crystal; space group; theory; calculated band gap [eV]
NbTi5C2N2; C2; revTPSS; 0.00